{"formula": "ZrSeS2", "sg": "P21/m", "case": "(001) surface", "xc": "r2SCAN+rVV10", "specific surface energy [J m-2]": 0.16}
{"formula": "NbCaO4", "sg": "P-1", "case": "(110) surface", "xc": "DFT-r2SCAN", "specific surface energy [J m-2]": 0.63}
{"formula": "Y2CS", "sg": "P63/mmc", "case": "(20-21) surface", "xc": "DFT-r2SCAN", "remark": "may be polar", "specific surface energy [J m-2]": 1.31}
{"formula": "InAgTe2", "sg": "P-4m2", "case": "(001) surface", "xc": "r2SCAN+rVV10", "specific surface energy [J m-2]": 0.30}
{"formula": "AlRh2Mg3", "sg": "Fd-3m", "case": "(110) surface", "xc": "DFT-r2SCAN", "specific surface energy [J m-2]": 1.48}
{"formula": "GaAg12Mg7", "sg": "R3m", "case": "(11-23) surface", "xc": "DFT-r2SCAN", "specific surface energy [J m-2]": 0.99}
{"formula": "wurtz-kesterite SnZnLi2Se4", "case": "(011) surface", "xc": "r2SCAN+rVV10", "specific surface energy [J m-2]": 0.41}
{"formula": "Hf2MoIn", "sg": "P4/mmm", "case": "(001) surface", "xc": "DFT-r2SCAN", "specific surface energy [J m-2]": 1.52}